DFT results

Crystal; Space group; Method; Result
La₃As₅O₁₂; I4̄3m; r2SCAN; "As 4p orbital occupancy per atom 1.7; normalized first moment of the occupied As 4p projected density of states about the VBM -3.86 eV; O 2p orbital occupancy per atom 4.8; normalized first moment of the occupied O 2p projected density of states about the VBM -3.12 eV"
CrMnIrGa; F4̄3m; r2SCAN; "d(log moment)/d(log volume) 0.92; bulk modulus −V(∂P/∂V) 166 GPa"